Computed values

[CCSD(T)//ωB97X-D3(BJ)] dissociation of an isolated IrOCl₂ molecule into IrOCl and Cl⁻ upon capture of a free electron (remark: not checked against measurements; some of this molecule's thresholds have a large triples correction; spin-contaminated): 0 K thermochemical threshold energy = -0.76 eV
[CCSD(T)//ωB97X-D3(BJ)] reaction SbCl₂I(g) + e⁻ → SbClI⁻(g) + Cl(g) (remark: not checked against measurements; a ground state's spin is unsure): 0 K thermochemical threshold energy = 1.27 eV
[ωB97M-V//ωB97X-D3(BJ)] gas-phase dissociative ionization e⁻ + GaMe2(acac) → GaMe2⁺ + acac + 2 e⁻, acac: acetylacetonato (remark: not checked against measurements): 0 K thermochemical threshold energy = 10.55 eV
[PBE0-D3(BJ)//ωB97X-D3(BJ)] the gas-phase dissociative electron attachment e⁻ + EtCHO → CH2CH2CHO + H⁻, parent molecule: propanal (remark: not checked against measurements): 0 K thermochemical threshold energy = 3.57 eV
[r²SCAN-D4//ωB97X-D3(BJ)] the gas-phase dissociative ionization e⁻ + GeMe3Cl → GeMe3 + Cl⁺ + 2 e⁻ (remark: not checked against measurements): 0 K thermochemical threshold energy = 17.46 eV
[CCSD(T)//ωB97X-D3(BJ)] gas-phase DI channel e⁻ + CrO₂Cl₂ → 2e⁻ + CrO₂Cl⁺ + Cl (remark: not checked against measurements; some of this molecule's thresholds have a large triples correction): 0 K thermochemical threshold energy = 13.52 eV
[PBE0-D3(BJ)//ωB97X-D3(BJ)] gas-phase dissociative ionization e⁻ + Cu(OH)(dmap) → Cu(dmap) + OH⁺ + 2 e⁻, dmap: 1-dimethylamino-2-propoxo (remark: not checked against measurements): 0 K thermochemical threshold energy = 16.33 eV
[PBE0-D3(BJ)//ωB97X-D3(BJ)] gas-phase dissociative ionization e⁻ + Co(CO)(NO)(SMe2) → Co(CO)(NO)⁺ + Me2S + 2 e⁻ (remark: not checked against measurements): 0 K thermochemical threshold energy = 8.71 eV